First-principles data

RhBiSb (No. 14) by DFT (r2SCAN) -> R at λ = 450 nm 57 %, R at λ = 550 nm 56 %, R at λ = 633 nm 53 %, R at λ = 650 nm 53 %
Tl2PdSe2 (No. 55) by r2SCAN+rVV10 -> shear modulus G 11.1 GPa, Young's modulus (Y) 30.6 GPa, Poisson's ratio ν 0.38, theoretical density 8.82 g/cm^3, bulk modulus 41.6 GPa, universal elastic anisotropy index 2.0
Na2P2S6 (No. 11) by DFT (r2SCAN) -> bandgap pressure coefficient αP -49.7 meV/GPa, calculated band-gap deformation potential dE_g/d ln V 0.64 eV, bulk modulus 12.8 GPa
CaAl3(BO3)4 (R32) by DFT (r2SCAN) -> formation enthalpy -2.89 eV/atom
Tl3MnCl7 (P4/mbm) by r2SCAN+U+rVV10 -> formation enthalpy -1.10 eV/atom
Ba2Mg12Al7 (No. 147) by DFT (r2SCAN) -> electron occupation of the 5p subshell per barium atom 6.0, barium 5p band centre (filled states only, Fermi level at zero) -13.65 eV, electron occupation of the 3p subshell per aluminum atom 3.5, aluminum 3p band centre (filled states only, Fermi level at zero) -1.76 eV
NiMn2N2 (No. 139) by DFT (r2SCAN) -> single-crystal elastic constant C11 332 GPa, single-crystal elastic constant C12 138 GPa, single-crystal elastic constant C13 105 GPa, single-crystal elastic constant C33 261 GPa, single-crystal elastic constant C44 86.1 GPa, single-crystal elastic constant C66 178 GPa
Ba2MgZn3Al4 (No. 115) by DFT (r2SCAN) -> imaginary dielectric function ε2 (interband only) at 0.5 eV 40, imaginary dielectric function ε2 (interband only) at 0.75 eV 30, imaginary dielectric function ε2 (interband only) at 1 eV 21, imaginary dielectric function ε2 (interband only) at 1.25 eV 15, imaginary dielectric function ε2 (interband only) at 1.5 eV 18, imaginary dielectric function ε2 (interband only) at 2 eV 21
RbPd2F5 (No. 74) by DFT (r2SCAN) -> electric field gradient Vzz at Rb -3.37 ×10²¹ V/m², electric field gradient asymmetry η at the rubidium nucleus 0.75, absolute value of eQV_zz/h at the rubidium nucleus 10.9 MHz, highest nuclear quadrupole resonance frequency of rubidium 5.92 MHz
C17H13CuN3O6 (C2) by r2SCAN+rVV10 -> magnetic moment 0.03 Bohr magnetons per atom
SrAuSbTe3 (No. 11) by r2SCAN+rVV10 -> electron effective mass along the b axis 0.12 m_e, electron effective mass at 4° from the normal to the bc plane 0.44 m_e, electron effective mass me* at 4° from c 2.5 m_e
manganotapiolite (MnTa2O6) by r2SCAN+U -> single-crystal elastic constant C11 255 GPa, single-crystal elastic constant C12 166 GPa, single-crystal elastic constant C13 138 GPa, single-crystal elastic constant C33 391 GPa, single-crystal elastic constant C44 77.2 GPa, single-crystal elastic constant C66 187 GPa
Cs3Hg2Br7 (Cmmm) by r2SCAN+rVV10 shifted to the HSE06 gap -> calculated excess of the optical onset over the energy gap 1.06 eV, absorption threshold for vertical transitions at α = 10 μm⁻¹ 3.55 eV, α at 589 nm (direct transitions only) 7.7 per μm, ideal solar cell efficiency for a 0.5 μm thick absorber with direct absorption only 7.7 %
TlEu2Br6 (No. 162) by r2SCAN+rVV10 -> magnetic moment 1.44 Bohr magnetons per atom
Hf6CoP2 (No. 189) by DFT (r2SCAN) (remark: metallic, and in good metals electrons carry most of the heat) -> B/G ratio 1.66, longitudinal wave velocity 4.72 km/s, S-wave velocity VS 2.73 km/s, average sound velocity 3.03 km/s, Debye temperature (ΘD) 345 K, κ_min 0.83 W/m·K
Rb2PbThSe4 (No. 10) by r2SCAN+rVV10 -> volume per atom 33.0 Å³/atom
ScTi2Pd2In3 (No. 38) by DFT (r2SCAN) -> formation enthalpy -0.54 eV/atom
Ag6ZnAl5 (No. 12) by DFT (r2SCAN) -> imaginary dielectric function ε2 (interband only) at 3 eV 10, imaginary dielectric function ε2 (interband only) at 5 eV 3.6
V6MoCr (Cmmm) by DFT (r2SCAN) -> N_3d(EF) of V in states/(eV·V atom) 1.13, N_4d(EF) of Mo in states/(eV·Mo atom) 0.43, N_3d(EF) of Cr in states/(eV·Cr atom) 0.87
Ta2VIr (No. 225) by DFT (r2SCAN) -> free-carrier plasma frequency 2.73 eV, rms electron group velocity at EF 4.42 ×10⁵ m/s, interconnect figure of merit ρλ 32.1 ×10⁻¹⁶ Ω m²
CsCaAs (No. 129) by r2SCAN+rVV10 shifted to the HSE06 gap -> zero-frequency electronic refractive index 2.38, ε∞ 5.65, real part of the complex refractive index at 589 nm 2.66, birefringence Δn at long wavelengths 0.018, optical anisotropy Δn (589 nm) 0.031, absorption threshold for vertical transitions at α = 1 μm⁻¹ 2.55 eV
BaLa4Cr4TiO15 (No. 65) by r2SCAN+U -> effective mass of electrons 3.80 m_e
SrLa2TiN4 (No. 63) by DFT (r2SCAN) -> electric field gradient Vzz at Sr -2.16 ×10²¹ V/m², electric field gradient asymmetry η at the strontium nucleus 0.49, absolute value of eQV_zz/h at the strontium nucleus 15.9 MHz, highest nuclear quadrupole resonance frequency of strontium 2.60 MHz, electric field gradient Vzz at La 3.35 ×10²¹ V/m², electric field gradient asymmetry η at the lanthanum nucleus 0.07
Ti4W2Ge5 (Ibam) by DFT (r2SCAN) -> average interband ε₂ between 800 and 2500 nm 41